Computed values

r²SCAN predicts that Ba2ThF8 (space group I4/mmm) has a mass density of 4.84 g/cm³, a formation energy ΔE_cp relative to the most competing phases of 44 meV per atom and a cohesive energy per atom of 5.84 eV/atom.